ordered Mg0.5Zn0.5Sn0.5Ge0.5O3 (R3) by HSE06@PBE => theoretical width of the largest electronic gap close to EF 4.145 eV, theoretical gap between the highest occupied and lowest unoccupied levels 4.145 eV
AgSc2NaO4 (C2/m) by MACE-MPA-0+D3(BJ) (machine-learned potential) => incompressibility 114 GPa